Simulation summary

* amorphous Ga-Zn oxide (Ga:Zn = 1:2), Zn atom (with a share of the trapped electrons; neighbours O at 1.96, 2.07 and 2.13 Å; nearest metal Zn at 2.36 Å; 4.11 Å from the defect) at interstitial H (charge -1; as a hydroxyl; nearest metals Zn at 2.4 Å, Ga at 2.4 Å, Zn at 2.4 Å, Zn at 2.7 Å and Zn at 2.7 Å): r2SCAN ΔSCF (remark: not checked against measurements; a learned potential made the glass; metals trap two of the electrons, and in HSE06 such forms are almost never as stable as charge +1; without the cell's charged background, about 0.2 eV higher per unit of positive charge) Zn 2p core-level shift (CLS) from the mean Zn binding energy in the pristine film -0.14 eV
* amorphous form of InGaZnO4, Zn atom (neighbours O at 1.85, 1.93, 2.02 and 2.07 Å; nearest metal Ga at 2.93 Å), pristine structure from quench run 4: r2SCAN ΔSCF (remark: not checked against measurements; a learned potential made the glass) Zn 2p core-level shift (CLS) from the mean Zn binding energy in the pristine film -0.10 eV
* ZnO, oxygen vacancy defect paired with hydrogen at an interstitial site, charge +1, atom: Zn with 3 O at 1.91 Å, 2.3 Å from the defect: PBEsol ΔSCF on r2SCAN geometries (remark: such values missed their lab check, which had only other elements; the H fills the vacancy) Zn 2p binding energy shift with respect to the pristine bulk 1.09 eV
* a-InGaZnO (In:Ga:Zn = 1:1:4), Zn atom (with a share of the trapped electrons; neighbours O at 1.95, 2.00 and 2.06 Å; nearest metal In at 2.68 Å; 2.48 Å from the defect) at interstitial H (charge -1; as a hydroxyl; nearest metals Ga at 2.4 Å, Zn at 2.5 Å, Zn at 2.6 Å, Ga at 2.8 Å and Ga at 3.0 Å): HSE06 ΔSCF on r2SCAN geometries (remark: not checked against measurements; a learned potential made the glass; it may ionize in a larger cell; metals trap two of the electrons, and in HSE06 such forms are almost never as stable as charge +1; without the cell's charged background, about 0.2 eV higher per unit of positive charge) Zn 2p core-level shift (CLS) from the mean Zn binding energy in the pristine film 0.25 eV
* amorphous oxide of In and Zn in the atomic ratio 1:5, Zn atom (neighbours O at 1.93, 1.94, 2.04 and 2.10 Å; nearest metal Zn at 2.79 Å), pristine structure from quench run 2: LAK ΔSCF on r2SCAN geometries (remark: not checked against measurements; a learned potential made the glass) Zn 2p core-level shift (CLS) from the mean Zn binding energy in the pristine film 0.02 eV
* Al2O3 on InGaZn4O7 (both amorphous), Zn atom (bonded to 3 O at 1.98 to 2.12 Å and 1 C at 2.00 Å; bonded to the added C; 3.6 Å into the amorphous InGaZn4O7 from the interface) at C on O's site with added H (charge -1; 1.6 Å into the amorphous InGaZn4O7 from the interface) in a stack: PBEsol ΔSCF on HSE06 geometries (remark: atoms' shifts narrowly missed their lab check; one small model of the interface; a lower structure may be missing) defect-induced shift in the Zn 2p binding energy of the same atom -0.40 eV, initial-state Zn 2p binding energy shift relative to the same atom in the defect-free structure -0.03 eV, final-state (screening) contribution to the Zn 2p binding energy shift relative to the same atom in the defect-free structure -0.37 eV
* amorphous oxide of In and Zn in the atomic ratio 1:1, metal atom (of those within 4 Å) whose 1s level changes most at interstitial H (charge +1): HSE06 ΔSCF on r2SCAN geometries (remark: not checked against measurements; a learned potential made the glass; without the cell's charged background, about 0.2 eV higher per unit of positive charge; some sites aren't minima in HSE06; some sites include a lasting rearrangement of the glass) average Zn 2p binding energy shift for 7 sites occupied by Zn, with respect to the Zn average in the defect-free film 0.17 eV, ΔEB(Zn 2p) relative to the Zn average in the defect-free film (minimum of 7 Zn sites) -0.22 eV, highest zinc 2p binding-energy shift among the 7 sites occupied by zinc, with that element's mean in the defect-free film taken as zero 0.56 eV
* amorphous In-Ga-Zn oxide (In:Ga:Zn = 3:1:2), Zn atom (neighbours O at 1.93, 2.00 and 2.04 Å; H at 1.67 Å; nearest metal Zn at 2.66 Å; 1.67 Å from the defect) at an O vacancy holding one H (charge +1; as H on metal; the missing O was bonded to 2 In and 2 Zn; nearest metals Zn at 1.9 Å, In at 2.1 Å, In at 2.9 Å, Zn at 3.1 Å and Ga at 3.1 Å): HSE06 ΔSCF on r2SCAN geometries (remark: not checked against measurements; a learned potential made the glass; without the cell's charged background, about 0.2 eV higher per unit of positive charge) Zn 2p core-level shift (CLS) from the mean Zn binding energy in the pristine film 0.19 eV
* amorphous Ga-Zn oxide (Ga:Zn = 5:1), Zn atom (neighbours O at 1.90, 1.94, 1.97 and 1.98 Å; nearest metal Zn at 2.81 Å), defect-free, quenched sample 1: LAK ΔSCF on r2SCAN geometries (remark: not checked against measurements; a learned potential made the glass) Zn 2p core-level shift (CLS) from the mean Zn binding energy in the pristine film -0.57 eV
* amorphous oxide of Ga and Zn in the atomic ratio 1:1, Zn atom (neighbours O at 1.88, 1.89 and 1.96 Å; nearest metal Ga at 2.89 Å; 3.06 Å from the defect) at an O vacancy (charge +2; the missing O was bonded to 2 Ga and 2 Zn; nearest metals Ga at 2.5 Å, Zn at 2.6 Å, Zn at 3.0 Å, Ga at 3.1 Å and Zn at 3.1 Å): HSE06 ΔSCF on r2SCAN geometries (remark: not checked against measurements; a learned potential made the glass; without the cell's charged background, about 0.2 eV higher per unit of positive charge) Zn 2p core-level shift (CLS) from the mean Zn binding energy in the pristine film 1.28 eV
* a-InGaZnO (In:Ga:Zn = 1:3:6), Zn atom (with a share of the trapped electrons; neighbours O at 2.02, 2.05 and 2.12 Å; nearest metal Ga at 2.34 Å; 1.62 Å from the defect) at an O vacancy (charge 0; the missing O was bonded to 1 Ga and 2 Zn; nearest metals Ga at 1.5 Å, Zn at 1.6 Å, Zn at 2.6 Å, Ga at 2.9 Å and Zn at 3.7 Å): r2SCAN ΔSCF (remark: not checked against measurements; a learned potential made the glass; includes a lasting rearrangement of the glass) Zn 2p core-level shift (CLS) from the mean Zn binding energy in the pristine film 0.06 eV
* a-InGaZnO (In:Ga:Zn = 1:1:2), Zn atom (neighbours O at 1.87, 1.91 and 1.99 Å; H at 1.74 Å; nearest metal Ga at 2.98 Å; 1.74 Å from the defect) at an O vacancy holding two H (charge +2; as one H on metal and a hydroxyl; the missing O was bonded to 2 In and 2 Zn; nearest metals Zn at 1.8 Å, In at 2.1 Å, In at 2.4 Å, Zn at 3.0 Å and Ga at 3.4 Å): r2SCAN ΔSCF (remark: not checked against measurements; a learned potential made the glass; without the cell's charged background, about 0.2 eV higher per unit of positive charge) Zn 2p core-level shift (CLS) from the mean Zn binding energy in the pristine film 0.01 eV
* amorphous HfO2 on amorphous In3GaZn2O8, Zn atom (bonded to 3 O at 1.90 to 1.98 Å and 1 F at 1.99 Å; bonded to the added F; 1.4 Å into the amorphous In3GaZn2O8 from the interface) at an O vacancy with added F (charge +1; 0.6 Å into the amorphous In3GaZn2O8 from the interface) in a stack: PBEsol ΔSCF on HSE06 geometries (remark: atoms' shifts narrowly missed their lab check; one small model of the interface; includes a wider rearrangement of the stack) defect-induced shift in the Zn 2p binding energy of the same atom 0.62 eV, initial-state Zn 2p binding energy shift relative to the same atom in the defect-free structure 0.51 eV, final-state (screening) contribution to the Zn 2p binding energy shift relative to the same atom in the defect-free structure 0.11 eV
* a-InGaZnO (In:Ga:Zn = 2:1:1), nearest metal to an H on metal at interstitial H (charge -1): HSE06 ΔSCF on r2SCAN geometries (remark: not checked against measurements; a learned potential made the glass; without the cell's charged background, about 0.2 eV higher per unit of positive charge; some sites include a lasting rearrangement of the glass; most sites probably have a lower form) highest zinc 2p binding-energy shift among the 10 sites occupied by zinc, with that element's mean in the defect-free film taken as zero 0.27 eV
* a-InGaZnO (In:Ga:Zn = 1:3:2), Zn atom (neighbours O at 1.97, 2.04, 2.08 and 2.16 Å; nearest metal Ga at 3.15 Å; 3.43 Å from the defect) at interstitial H (charge +1; as a hydroxyl; nearest metals Ga at 2.4 Å, In at 2.7 Å, In at 2.7 Å, Ga at 3.0 Å and Zn at 3.3 Å): HSE06 ΔSCF on r2SCAN geometries (remark: not checked against measurements; a learned potential made the glass; without the cell's charged background, about 0.2 eV higher per unit of positive charge) Zn 2p core-level shift (CLS) from the mean Zn binding energy in the pristine film 0.53 eV
* amorphous oxide of In and Zn in the atomic ratio 1:3, Zn atom (neighbours O at 1.90, 1.93 and 1.96 Å; nearest metal Zn at 2.83 Å; 2.27 Å from the defect) at an O vacancy (charge +2; the missing O was bonded to 1 In and 3 Zn; nearest metals Zn at 2.1 Å, In at 2.2 Å, Zn at 2.3 Å, Zn at 2.4 Å and In at 3.4 Å): LAK ΔSCF on r2SCAN geometries (remark: not checked against measurements; a learned potential made the glass; includes a lasting rearrangement of the glass; without the cell's charged background, about 0.2 eV higher per unit of positive charge) Zn 2p core-level shift (CLS) from the mean Zn binding energy in the pristine film 0.54 eV